Computed values

Calculations on monoclinic Sc$_{2}$BiS$_{4}$ (space group C2/m) with PBEsol yield a formation enthalpy of -1.40 eV atom⁻¹. With SCAN+rVV10, we obtain for triclinic Mg$_{2}$ScWSO$_{5}$ (space group P1) (remark: doubtful: it includes the strain energy of another functional's geometry) a formation enthalpy of -2.59 eV atom⁻¹. Calculations on rhombohedral Zn$_{3}$Al (space group R$\bar{3}$m) with LDA (remark: doubtful: it includes the strain energy of another functional's geometry) yield a formation enthalpy of 0.03 eV atom⁻¹. Calculations on Y2InSe (space group R-3m) with r2SCAN yield a formation enthalpy of -1.31 eV atom⁻¹. With r2SCAN, we obtain for orthorhombic Mg$_{2}$VAs$_{3}$ (space group Cmc2$_{1}$) a formation enthalpy of -0.37 eV atom⁻¹. Calculations on cubic AgTeF$_{6}$ (space group Fm$\bar{3}$m) with PET-MAD-S 1.6 (machine-learned potential) yield a formation enthalpy of -1.84 eV atom⁻¹. With LDA, we obtain for GeSi6C (space group P3m1) a formation enthalpy of 0.27 eV atom⁻¹. Calculations on hexagonal YZrCu$_{2}$Al$_{2}$ (space group P$\bar{6}$m2) with r2SCAN+SOC yield a formation enthalpy of -0.45 eV atom⁻¹. With r2SCAN, we obtain for trigonal Ca$_{2}$CdP$_{2}$ (space group P3m1) a formation enthalpy of -1.04 eV atom⁻¹. Calculations on rhombohedral AgNaSn$_{2}$Cl$_{6}$ (space group R3) with HSE06 yield a formation enthalpy of -1.14 eV atom⁻¹. Calculations on Mg2CdZnSe4 (space group Amm2) with r2SCAN+D3(BJ) yield a formation enthalpy of -1.10 eV atom⁻¹. Calculations on CuPtSn8 (space group C222) with rSCAN (remark: doubtful: it includes the strain energy of another functional's geometry) yield a formation enthalpy of -0.04 eV atom⁻¹.